Simulation summary

| Compound | Case | Functional | Remark | Result |
|---|---|---|---|---|
| pristine TiN(100) | reaction [C6H6N]* + Ru(acac)2(CO)2 → [C6H6N]Ru(acac)2(CO)* + CO (Ru(acac)2(CO)2 = bis(acetylacetonato)dicarbonylruthenium) at a full inhibitor layer of aniline (bound by aniline → C6H6N* + ½ H2; 4.5 per nm²), A = 1.78 nm² per cell | rev-vdW-DF2//r2SCAN+rVV10 | not checked against measurements; from a constrained structure, not a true saddle | transition-state energy (relative to the separated reactants) 5.87 eV; activation barrier (from the adsorbed state) 6.40 eV |
| pristine W(110) | reaction HfCp(NMe2)3 → C11H22HfN3* + H* (by C-H scission; HfCp(NMe2)3 = (cyclopentadienyl)tris(dimethylamido)hafnium) at a full inhibitor layer of (dimethylamino)dimethyl(octyl)silane (bound by SiMe2(nOct)(NMe2) → SiC11H26N* + CH3*; 1.3 per nm²), A = 1.48 nm² per cell | optB88-vdW//r2SCAN+rVV10 | not checked against measurements; an unconfirmed saddle | transition-state energy (relative to the separated reactants) 0.02 eV; activation barrier (from the adsorbed state) 1.23 eV; shift of the transition-state energy by the inhibitor (inhibited less uninhibited surface, each at its best site) 2.54 eV |
| pristine Ru(0001) | reaction HfCl4 → HfCl3* + Cl* at a full inhibitor layer of benzenethiol (bound by PhSH → C6H5S* + ½ H2; 1.9 per nm²), less one molecule per cell,, A = 1.57 nm² per cell | rev-vdW-DF2//r2SCAN+rVV10 | not checked against measurements | transition-state energy (relative to the separated reactants) -2.26 eV; activation barrier (from the adsorbed state) 0.27 eV; shift of the transition-state energy by the inhibitor (inhibited less uninhibited surface, each at its best site) 0.06 eV; reaction energy (from the separated reactants to the adsorbed products) -2.38 eV |
| amorphous HfO2 with 6.7 OH per nm² | reaction [C4H7O2]* + Hf(NMe2)4 → NMe2* + [C4H7O2]Hf(NMe2)3* (Hf(NMe2)4 = tetrakis(dimethylamido)hafnium) at a full inhibitor layer of butanoic acid (bound by nPrCOOH + OH* → C4H7O2* + H2O; 5.0 per nm²), less one molecule per cell,, 1.19 nm² cell | HSE06-D3(BJ)//r2SCAN+rVV10 | not checked against measurements; a higher saddle may lie on the way; from a constrained structure, not a true saddle; one patch of a glass that a learned potential made | transition-state energy (relative to the separated reactants) 2.43 eV; activation barrier (from the adsorbed state) 3.33 eV |